Computed values

rev-vdW-DF2 run on the reaction CHNH2* → CNH2* + H* on Pt(111) finished: C-H bond length in the transition state (breaking bond) = 1.36 Å, ν‡ (magnitude of the imaginary frequency, fixed slab) = 375 1/cm, net adsorbate charge at the transition state from Bader analysis = 0.09 e, zero-point energy contribution to the forward activation barrier = -0.19 eV
rev-vdW-DF2 run on the reaction CH3CH2OH* → CH3CHOH* + H* on Mo(110) precovered with 1.1 PhMe per nm², 1.75 nm² cell finished: C-H bond length in the transition state (breaking bond) = 1.49 Å, ν‡ (magnitude of the imaginary frequency, fixed slab) = 1041 1/cm, net adsorbate charge at the transition state from Bader analysis = -0.42 e, zero-point energy contribution to the forward activation barrier = -0.18 eV
rev-vdW-DF2 run on reaction Ir(C2H4)2(Cp)* + O* → Ir(cyclo[CCHCHCHCH])(C2H4)2* + OH* on Ir(111) precovered with 5.0 O per nm², supercell area of 1.61 nm² (remark: a lower path, on which other bonds change too, may exist) finished: C-H bond length in the transition state (breaking bond) = 1.38 Å, H–O distance in the transition state, forming bond = 1.45 Å, ν‡ (magnitude of the imaginary frequency, fixed slab) = 1026 1/cm, net adsorbate charge at the transition state from Bader analysis = -0.29 e, zero-point energy contribution to the forward activation barrier = -0.16 eV
rev-vdW-DF2 run on the reaction Ru(CH2CHCHCH2)(CO)3* → Ru(CH2CHCHCH)(CO)3* + H* on Ru(0001) precovered with 1.9 CH2CHCHCH2 per nm², 1.59 nm² cell finished: C-H bond length in the transition state (breaking bond) = 1.56 Å, ν‡ (magnitude of the imaginary frequency, fixed slab) = 818 1/cm, net adsorbate charge at the transition state from Bader analysis = -1.51 e, zero-point energy contribution to the forward activation barrier = -0.14 eV
rev-vdW-DF2 run on reaction Ni(tmeda)Cl2* → Ni(CH3N(CH3)CH2CHN(CH3)CH3)Cl2* + H* on Al/Ni-terminated NiAl(110) precovered with 7.3 CH3 per nm², 1.64 nm² cell, tmeda: tetramethylethylenediamine finished: C-H bond length in the transition state (breaking bond) = 1.99 Å, ν‡ (magnitude of the imaginary frequency, fixed slab) = 719 1/cm, net adsorbate charge at the transition state from Bader analysis = -0.24 e, zero-point energy contribution to the forward activation barrier = -0.23 eV